Crystal  Case  Method  Remark  Result
amorphous Ga-Zn oxide (Ga:Zn = 1:5)  O atom (neighbours Ga at 1.89 Å (which has 4 O), Zn at 2.00 Å (4 O), Zn at 2.03 Å (4 O), Zn at 2.11 Å (5 O)), defect-free, quenched sample 3, 1 eV broadening, energy scale calibrated to ZnO's measured peak  r2SCAN with a full core hole  not checked against measurements; a learned potential made the glass  maximum cross-section σ_max of the 1st of 2 O K-edge absorption peaks 1.41 Mb; O K-edge XANES peak height (absolute cross section, 2nd of 2 peaks) 0.55 Mb
low-density amorphous InGaZnO4 (4.75 g/cm³)  O atom (neighbours Zn at 1.85 Å (which has 3 O), Zn at 1.93 Å (4 O), In at 2.04 Å (4 O); 2.91 Å from the defect) at an O vacancy (charge 0; the missing O was bonded to 1 In and 1 Ga; nearest metals In at 1.6 Å, Ga at 1.6 Å, In at 3.2 Å, Zn at 3.6 Å and Ga at 3.8 Å), broadening of 1 eV, energy axis shifted so the ZnO peak matches experiment  LAK with a full core hole on r2SCAN geometries  not checked against measurements; a learned potential made the glass  maximum cross-section σ_max of the 1st of 3 O K-edge absorption peaks 1.31 Mb; O K-edge XANES peak height (absolute cross section, 2nd of 3 peaks) 0.60 Mb; σ_abs at the 3rd of 3 O K-edge peaks 0.45 Mb